DFT results

Zr3TaSn2 (space group No. 164) / HSE12 / density of states within about 0.2 eV of the Fermi level: 0.312 states/eV per atom
IrSb (space group Fm-3m) / r2SCAN+SOC / density of states within about 0.2 eV of the Fermi level: 0.529 states/eV per atom / mean Fermi velocity: 6.705 10⁵ m/s / energy relative to the P63/mmc structure: 391.8 meV/atom
Mg4ZnTe5 (space group No. 166) / GGA-PBEsol / density of states within about 0.2 eV of the Fermi level: 0.182 states/eV per atom
MnPt2Sn (space group No. 225) / MS2 / density of states within about 0.2 eV of the Fermi level: 0.430 states/eV per atom / mean Fermi velocity: 7.742 10⁵ m/s / spin polarisation near the Fermi level: -12.35 % / largest spin moment on one atom: 3.919 μB
SnGe3Pb6 (space group No. 119), +3% equibiaxial strain in (001), other strain components zero / GGA-PBEsol / density of states within about 0.2 eV of the Fermi level: 0.245 states/eV per atom / energy relative to the unstrained cell: 14.05 meV/atom / mean in-plane stress, positive in tension: 2.104 GPa
TaW2Se4Te2 (space group P3m1) / r²SCAN / density of states within about 0.2 eV of the Fermi level: 0.521 states/eV per atom
Mo8Cr (space group No. 139), biaxial ε_∥ = +1%, (001) plane / HSE12s / density of states within about 0.2 eV of the Fermi level: 0.455 states/eV per atom
Hf2ScN (space group P63/mmc), -1.5% biaxial strain in the (10-10) plane / GGA-PBEsol / density of states within about 0.2 eV of the Fermi level: 1.018 states/eV per atom / energy relative to the unstrained cell: 6.765 meV/atom / mean in-plane stress, positive in tension: -4.294 GPa
Pb3CdBi (space group P21/m) / GGA-PBEsol / density of states within about 0.2 eV of the Fermi level: 0.467 states/eV per atom
CoAg2CuIn2 (space group No. 156) / GGA-PBEsol / density of states within about 0.2 eV of the Fermi level: 0.659 states/eV per atom / spin polarisation near the Fermi level: -45.18 % / largest spin moment on one atom: 0.774 μB
NbS (space group No. 187), +1.5% strain applied along the [1-100] axis / rev-vdW-DF2 / density of states within about 0.2 eV of the Fermi level: 0.634 states/eV per atom / mean Fermi velocity: 5.475 10⁵ m/s / energy relative to the unstrained cell: 2.324 meV/atom / uniaxial stress, positive in tension: 3.240 GPa
MgZrPdZn (space group No. 216) / MS-B86bl / density of states within about 0.2 eV of the Fermi level: 0.503 states/eV per atom / mean Fermi velocity: 4.095 10⁵ m/s
Nb3Mn2Ag (space group No. 123) / HSE / density of states within about 0.2 eV of the Fermi level: 0.548 states/eV per atom
In5PSb4 (space group No. 65), 1 GPa / LDA / density of states within about 0.2 eV of the Fermi level: 0.491 states/eV per atom
PtGa (space group No. 166) / r2SCAN+rVV10 / density of states within about 0.2 eV of the Fermi level: 0.326 states/eV per atom / mean Fermi velocity: 9.218 10⁵ m/s
Zr2InN MAX phase / LDA / density of states within about 0.2 eV of the Fermi level: 0.406 states/eV per atom
UPd5Al2 (space group No. 139), biaxial ε_∥ = +2.25%, (110) plane / PBEsol+SOC / density of states within about 0.2 eV of the Fermi level: 1.063 states/eV per atom / largest spin moment on one atom: 1.644 μB / largest orbital moment on one atom, in size: 2.915 μB
InSbSe2Te (space group P3m1) / rev-vdW-DF2 / density of states within about 0.2 eV of the Fermi level: 0.047 states/eV per atom / shear modulus (Hill average): 15.47 GPa / Young's modulus (Hill average): 40.22 GPa / elastic constant C11: 71.61 GPa / elastic constant C12: 26.94 GPa / elastic constant C13: 17.93 GPa
NbRuFeIn (space group F-43m), -1.5% biaxial strain in the (001) plane / GGA-PBEsol / density of states within about 0.2 eV of the Fermi level: 0.250 states/eV per atom / mean Fermi velocity: 2.141 10⁵ m/s / energy relative to the unstrained cell: 7.295 meV/atom / mean in-plane stress, positive in tension: -5.156 GPa
InBi (space group P4/nmm), +1.6% biaxial strain in the (110) plane / LDA (remark: doubtful: the k-mesh, or the interpolation on it, may be too coarse) / density of states within about 0.2 eV of the Fermi level: 0.247 states/eV per atom / mean Fermi velocity: 6.504 10⁵ m/s
TaNbSe (space group No. 99) / vdW-DF3-opt1 / density of states within about 0.2 eV of the Fermi level: 0.597 states/eV per atom
SnSeHBr (space group R3m) / vdW-DF2 / density of states within about 0.2 eV of the Fermi level: 1.030 states/eV per atom / mean Fermi velocity: 2.555 10⁵ m/s
In3BN2P2 (space group P3m1) / r2SCAN+D3(BJ) / density of states within about 0.2 eV of the Fermi level: 0.079 states/eV per atom
Pd6NiBi (space group P4/mmm), +2% uniaxial strain along [001] / GGA-PBEsol / density of states within about 0.2 eV of the Fermi level: 1.443 states/eV per atom / spin polarisation near the Fermi level: -42.47 % / largest spin moment on one atom: 0.723 μB / magnetocrystalline anisotropy per volume (positive for an easy axis): -0.554 MJ/m³ / orbital moment of the most magnetic element: 0.095 μB / energy relative to the unstrained cell: 1.109 meV/atom
Pt2HfGe2 (space group I4/mmm) / MN12-SX / density of states within about 0.2 eV of the Fermi level: 0.334 states/eV per atom
Hf3TaSn2 (space group No. 164) / r²SCAN / density of states within about 0.2 eV of the Fermi level: 0.456 states/eV per atom / shear modulus (Hill average): 45.49 GPa / Young's modulus (Hill average): 122.7 GPa / elastic constant C11: 209.4 GPa / elastic constant C12: 112.6 GPa / elastic constant C13: 81.34 GPa
Pd2AuCuSn4 (space group P-3m1) / AM05 / density of states within about 0.2 eV of the Fermi level: 0.347 states/eV per atom
InSe2 (space group No. 164) / HISS / density of states within about 0.2 eV of the Fermi level: 0.481 states/eV per atom / mean Fermi velocity: 7.192 10⁵ m/s
Fe2NiB2 (space group No. 127) / GGA-PBEsol / density of states within about 0.2 eV of the Fermi level: 0.851 states/eV per atom / spin polarisation near the Fermi level: -7.63 % / largest spin moment on one atom: 1.462 μB / magnetocrystalline anisotropy (positive for an easy axis): -0.064 meV/atom / magnetocrystalline anisotropy per volume (positive for an easy axis): -1.244 MJ/m³ / orbital moment of the most magnetic element: 0.018 μB
Fr2AgF6 (space group Fm-3m) / rSCAN (remark: doubtful: the average over energy may be far from the value at the Fermi level itself, and can even change the other way) / density of states within about 0.2 eV of the Fermi level: 1.142 states/eV per atom
Nb4TaC5 (space group No. 87), in the Hf4TaC5 lattice / HSE / density of states within about 0.2 eV of the Fermi level: 0.325 states/eV per atom
LuCrRh6 (space group No. 123) / HSE / density of states within about 0.2 eV of the Fermi level: 0.465 states/eV per atom / shear modulus (Hill average): 130.5 GPa / Young's modulus (Hill average): 329.5 GPa / elastic constant C11: 370.6 GPa / elastic constant C12: 173.3 GPa / elastic constant C13: 160.3 GPa